First-principles data

- LiIrPb2O6 (R3): HSE12s density of states within about 0.4 eV of the Fermi energy 0.298 states/eV per atom
- CuPd6Nb (P4/mmm), cobalt substituting for copper, 1 in every 4 substituted: DFT-PBEsol density of states within about 0.4 eV of the Fermi energy 0.790 states/eV per atom, DOS spin polarization near EF -14.95 %, total spin magnetic moment of the cell 3.201 μB, largest local magnetic moment (spin contribution) 2.190 μB
- ordered BaMg2Sn1.5Ge0.5 (P-4m2), neutral tin monovacancy (4-fold site), supercell size: 30 atoms: r2SCAN+rVV10 density of states within about 0.4 eV of the Fermi energy 0.261 states/eV per atom
- VTiSi4 (C2/m), neutral silicon monovacancy (next to 4 Si, 1 Ti and 3 V), supercell size: 36 atoms: HSE12 density of states within about 0.4 eV of the Fermi energy 0.209 states/eV per atom